DFT results

Crystal & Symmetry & System & Functional & Result \\
\hline
brannerite-type ZnV2O6 & C2/m & Zn vacancy & HSE06 & (4+/3+) transition level above the valence band 0.25 eV; (4+/3+) transition level below the conduction band 3.57 eV; (3+/2+) triple donor level above the valence band 0.89 eV; (3+/2+) triple donor level below the conduction band 2.92 eV; (2+/2-) transition level above the valence band 1.58 eV; (2+/2-) transition level below the conduction band 2.24 eV \\
monoclinic K$_{4}$Fe$_{2}$O$_{5}$ & P2$_{1}$/c & (100) face, outermost layer K, subsurface O & r2SCAN+U & energy of occupied surface states above the valence band maximum 0.12 eV; unoccupied surface-state position below the conduction band edge 0.47 eV; direction-averaged surface stress (tensile positive) 0.6 N/m \\
tetragonal Sc$_{3}$Rh$_{5}$B$_{2}$ & P4/mbm & (110) face, outermost layer a half-occupied layer of Sc, subsurface ScRh$_{2}$ & r2SCAN & direction-averaged surface stress (tensile positive) 2.4 N/m \\
cubic MnCu$_{3}$ & Pm$\bar{3}$m & (111) face, outermost layer MnCu$_{3}$, subsurface MnCu$_{3}$ & r2SCAN & change in distance of the outermost Cu atoms from the slab midplane on relaxation -0.09 angstrom; change in distance of the outermost Mn atoms from the slab midplane on relaxation 0.10 angstrom \\
hexagonal PrPdZn & P$\bar{6}$2m & (10$\bar{1}$0) face, outermost layer Pd, subsurface Pr and, on the other side, outermost layer Zn, subsurface PrPdZn & r2SCAN & average surface energy 1.14 J/m2; directionally averaged mean tensile surface stress f 0.2 N/m \\
tetragonal zinc gallium sulfide & P$\bar{4}$2m & N atom occupying a S lattice site ($\mathrm{N_{S}}$) & r2SCAN with HSE06 band edges & no. of unpaired electrons for defect charge +2 1; no. of unpaired electrons for defect charge +1 0.00; no. of unpaired electrons for defect charge 0 1; no. of unpaired electrons for defect charge -1 0.00 \\
ScMgPt2Ga4 & Amm2 & (100) surface, ending in half a plane of Ga over MgPt & r2SCAN & vacuum work function 4.32 eV \\
tetragonal Ta$_{6}$MoIr & I4/mmm & (114) face, outermost layer Ta$_{6}$MoIr, subsurface Ta$_{6}$MoIr & r2SCAN & change in distance of the outermost Ta atoms from the slab midplane on relaxation -0.03 angstrom; change in distance of the outermost Ir atoms from the slab midplane on relaxation -0.22 angstrom; change in distance of the outermost Mo atoms from the slab midplane on relaxation -0.14 angstrom \\